formula & symmetry & case & method & result \\
\hline
In2AlN3 & P3m1 & -1.5% uniaxial strain along [0001] & revM11 & calculated energy gap 6.9 eV \\
TiAuIn & F-43m & +2% biaxial strain in the (001) plane & r2SCAN & ρ 9.414 g/cc; mean nearest-neighbour distance 2.743 angstrom; distance from titanium to the closest atom in its first coordination shell 2.743 angstrom; distance from titanium to the furthest atom in its first coordination sphere 2.743 angstrom; strain along the (001) plane normal -2.199 % \\
NbNiCu$_2$ & Pmmn & - & PBEsol & density of electronic states g(E) within roughly 0.2 eV on either side of the Fermi level 0.617 states/eV per atom; isotropic shear modulus μ (Hill approximation) 70.28 GPa; Hill Young's modulus E$_H$ 188.5 GPa; polycrystalline Poisson's ratio ν (Hill average) 0.341; polycrystalline longitudinal sound velocity 5.631 km/s; shear sound speed (polycrystalline) 2.768 km/s \\
Sc$_2$AuGa$_3$ & P3m1 & - & MACE-MPA-0 (machine-learned potential) & isotropic shear modulus μ (Hill approximation) 47.38 GPa; Hill Young's modulus E$_H$ 119.0 GPa; stiffness matrix element C11 154.5 GPa; stiffness matrix element C12 64.79 GPa; stiffness matrix element C13 49.38 GPa; stiffness matrix element C33 109.0 GPa \\